DFT results

Crystal; Symmetry; Theory; Energy of formation [eV per atom]
GaSr3Na3P4; No. 186; DFT-r2SCAN; -1.0